| Formula | Space group | System | Functional | Result |
|---|---|---|---|---|
| Y2AsBr2 | R-3m | spin-orbit: if heavy | r²SCAN | electrical resistivity of a square nanowire 8 nm wide at 300 K (r2SCAN, with any SOC correction) 38.3 micro-ohm cm |
| Ti4BN2 | Cmcm | spin-orbit: if heavy | r²SCAN | electrical resistivity of a square nanowire 8 nm wide at 300 K (r2SCAN, with any SOC correction) 35.0 micro-ohm cm |
| Nb₂MoRu | Fm3̄m, no. 225 | - | r²SCAN | electrical resistivity of a square nanowire 8 nm wide at 300 K (r2SCAN, with any SOC correction) 30.0 micro-ohm cm; τ_Drude (300 K, r2SCAN, SOC-corrected where applicable) 19.2 fs; phonon-limited resistivity at 77 K from the Ziman formula (r2SCAN, including any spin-orbit correction) 1.28 micro-ohm cm; ω_p (r2SCAN + SOC correction, if any) 4.74 eV; temperature coefficient of the phonon-limited resistivity at 300 K (r2SCAN, with any spin-orbit correction) 0.380 % per K; ρ_max/ρ_min over crystal directions 1.00 |
| Sc₄GeN₃ | P6₃/mmc, no. 194 | - | r²SCAN | electrical resistivity of a square nanowire 8 nm wide at 300 K (r2SCAN, with any SOC correction) 43.9 micro-ohm cm; τ_Drude (300 K, r2SCAN, SOC-corrected where applicable) 13.2 fs; phonon-limited resistivity at 77 K from the Ziman formula (r2SCAN, including any spin-orbit correction) 6.76 micro-ohm cm; plasma energy ħω_p (r2SCAN) 3.37 eV; temperature coefficient of the phonon-limited resistivity at 300 K (r2SCAN, with any spin-orbit correction) 0.358 % per K; maximum-to-minimum directional resistivity ratio from r2SCAN with any spin-orbit coupling correction 9.24 |
| Zr₂TiC₃ | P3̄m1, no. 164 | - | r²SCAN | electrical resistivity of a square nanowire 8 nm wide at 300 K (r2SCAN, with any SOC correction) 49.7 micro-ohm cm; τ_Drude (300 K, r2SCAN, SOC-corrected where applicable) 23.6 fs; phonon-limited resistivity at 77 K from the Ziman formula (r2SCAN, including any spin-orbit correction) 0.87 micro-ohm cm; plasma energy ħω_p (r2SCAN) 3.45 eV; temperature coefficient of the phonon-limited resistivity at 300 K (r2SCAN, with any spin-orbit correction) 0.508 % per K; maximum-to-minimum directional resistivity ratio from r2SCAN with any spin-orbit coupling correction 1.11 |
| Mo5As4 | I4/m | - | r²SCAN | electrical resistivity of a square nanowire 8 nm wide at 300 K (r2SCAN, with any SOC correction) 30.8 micro-ohm cm; τ_Drude (300 K, r2SCAN, SOC-corrected where applicable) 9.4 fs; phonon-limited resistivity at 77 K from the Ziman formula (r2SCAN, including any spin-orbit correction) 6.14 micro-ohm cm; plasma energy ħω_p (r2SCAN) 3.36 eV; temperature coefficient of the phonon-limited resistivity at 300 K (r2SCAN, with any spin-orbit correction) 0.372 % per K; maximum-to-minimum directional resistivity ratio from r2SCAN with any spin-orbit coupling correction 3.39 |
| Sc₅GeS₄ | I4/m, no. 87 | - | r²SCAN | electrical resistivity of a square nanowire 8 nm wide at 300 K (r2SCAN, with any SOC correction) 33.7 micro-ohm cm; τ_Drude (300 K, r2SCAN, SOC-corrected where applicable) 8.6 fs; phonon-limited resistivity at 77 K from the Ziman formula (r2SCAN, including any spin-orbit correction) 2.81 micro-ohm cm; ω_p (r2SCAN + SOC correction, if any) 4.81 eV; temperature coefficient of the phonon-limited resistivity at 300 K 0.381 % per K; maximum-to-minimum directional resistivity ratio from r2SCAN with any spin-orbit coupling correction 1.07 |
| SrCaZn | P4/nmm, no. 129 | - | r²SCAN | electrical resistivity of a square nanowire 8 nm wide at 300 K (r2SCAN, with any SOC correction) 32.9 micro-ohm cm; τ_Drude (300 K, r2SCAN, SOC-corrected where applicable) 12.2 fs; phonon-limited resistivity at 77 K from the Ziman formula (r2SCAN, including any spin-orbit correction) 5.29 micro-ohm cm; ω_p (r2SCAN + SOC correction, if any) 3.96 eV; temperature coefficient of the phonon-limited resistivity at 300 K (r2SCAN, with any spin-orbit correction) 0.345 % per K; maximum-to-minimum directional resistivity ratio from r2SCAN with any spin-orbit coupling correction 1.06 |
| Tm₃InO | Pm3̄m, no. 221 | - | r²SCAN | electrical resistivity of a square nanowire 8 nm wide at 300 K (r2SCAN, with any SOC correction) 45.5 micro-ohm cm; τ_Drude (300 K, r2SCAN, SOC-corrected where applicable) 8.5 fs; phonon-limited resistivity at 77 K from the Ziman formula (r2SCAN, including any spin-orbit correction) 5.26 micro-ohm cm; ω_p (r2SCAN + SOC correction, if any) 4.26 eV; temperature coefficient of the phonon-limited resistivity at 300 K 0.372 % per K; maximum-to-minimum directional resistivity ratio from r2SCAN with any spin-orbit coupling correction 1.00 |
| CrB-type scandium monosilicide | - | - | r²SCAN | electrical resistivity of a square nanowire 8 nm wide at 300 K (r2SCAN, with any SOC correction) 13.5 micro-ohm cm; τ_Drude (300 K, r2SCAN, SOC-corrected where applicable) 17.2 fs; phonon-limited resistivity at 77 K from the Ziman formula (r2SCAN, including any spin-orbit correction) 1.43 micro-ohm cm; ω_p (r2SCAN + SOC correction, if any) 4.01 eV; temperature coefficient of the phonon-limited resistivity at 300 K 0.411 % per K; maximum-to-minimum directional resistivity ratio from r2SCAN with any spin-orbit coupling correction 5.42 |
| Nb₃Cu | P4/nmm, no. 129 | - | r²SCAN | electrical resistivity of a square nanowire 8 nm wide at 300 K (r2SCAN, with any SOC correction) 28.9 micro-ohm cm; τ_Drude (300 K, r2SCAN, SOC-corrected where applicable) 6.4 fs; phonon-limited resistivity at 77 K from the Ziman formula (r2SCAN, including any spin-orbit correction) 3.97 micro-ohm cm; ω_p (r2SCAN + SOC correction, if any) 5.53 eV; temperature coefficient of the phonon-limited resistivity at 300 K (r2SCAN, with any spin-orbit correction) 0.361 % per K; maximum-to-minimum directional resistivity ratio from r2SCAN with any spin-orbit coupling correction 2.13 |
| Zr₄CN | I4₁md, no. 109 | - | r²SCAN | electrical resistivity of a square nanowire 8 nm wide at 300 K (r2SCAN, with any SOC correction) 52.6 micro-ohm cm; τ_Drude (300 K, r2SCAN, SOC-corrected where applicable) 10.5 fs; phonon contribution to the electrical resistivity at 77 K (Ziman formula) 4.56 micro-ohm cm; ω_p (r2SCAN + SOC correction, if any) 3.30 eV; temperature coefficient of the phonon-limited resistivity at 300 K (r2SCAN, with any spin-orbit correction) 0.411 % per K; maximum-to-minimum directional resistivity ratio from r2SCAN with any spin-orbit coupling correction 1.20 |
| Ca2Pd6As2P3 | I4/mmm | - | r²SCAN | electrical resistivity of a square nanowire 8 nm wide at 300 K (r2SCAN, with any SOC correction) 48.6 micro-ohm cm; τ_Drude (300 K, r2SCAN, SOC-corrected where applicable) 6.7 fs; phonon-limited resistivity at 77 K from the Ziman formula (r2SCAN, including any spin-orbit correction) 7.25 micro-ohm cm; ω_p (r2SCAN + SOC correction, if any) 4.44 eV; temperature coefficient of the phonon-limited resistivity at 300 K 0.352 % per K; maximum-to-minimum directional resistivity ratio from r2SCAN with any spin-orbit coupling correction 1.00 |
| Pd₄Se | P4̄2₁c, no. 114 | - | r²SCAN | electrical resistivity of a square nanowire 8 nm wide at 300 K (r2SCAN, with any SOC correction) 69.6 micro-ohm cm; τ_Drude (300 K, r2SCAN, SOC-corrected where applicable) 13.3 fs; phonon-limited resistivity at 77 K from the Ziman formula (r2SCAN, including any spin-orbit correction) 10.26 micro-ohm cm; plasma energy ħω_p (r2SCAN) 2.63 eV; temperature coefficient of the phonon-limited resistivity at 300 K (r2SCAN, with any spin-orbit correction) 0.349 % per K; maximum-to-minimum directional resistivity ratio from r2SCAN with any spin-orbit coupling correction 1.45 |
| Cu₇Ag | Fm3̄m, no. 225 | - | r²SCAN | electrical resistivity of a square nanowire 8 nm wide at 300 K (r2SCAN, with any SOC correction) 10.8 micro-ohm cm; τ_Drude (300 K, r2SCAN, SOC-corrected where applicable) 29.5 fs; phonon-limited resistivity at 77 K from the Ziman formula (r2SCAN, including any spin-orbit correction) 0.34 micro-ohm cm; ω_p (r2SCAN + SOC correction, if any) 8.70 eV; temperature coefficient of the phonon-limited resistivity at 300 K (r2SCAN, with any spin-orbit correction) 0.360 % per K; maximum-to-minimum directional resistivity ratio from r2SCAN with any spin-orbit coupling correction 1.00 |
| Zr₂MoIn | P4/mmm, no. 123 | - | r²SCAN | electrical resistivity of a square nanowire 8 nm wide at 300 K (r2SCAN, with any SOC correction) 45.1 micro-ohm cm; τ_Drude (300 K, r2SCAN, SOC-corrected where applicable) 9.2 fs; phonon contribution to the electrical resistivity at 77 K (Ziman formula) 6.11 micro-ohm cm; ω_p (r2SCAN + SOC correction, if any) 3.89 eV; temperature coefficient of the phonon-limited resistivity at 300 K (r2SCAN, with any spin-orbit correction) 0.355 % per K; maximum-to-minimum directional resistivity ratio from r2SCAN with any spin-orbit coupling correction 1.74 |